First-principles data

PET-OMAD-S (machine-learned potential) run on YSiGe (P63/mmc) finished: cell volume per atom = 19.8 Å³ per atom
r2SCAN run on ScAuSn (P-62m) finished: density of states N(E) averaged over approximately E_F ± 0.2 eV = 0.414 states/eV per atom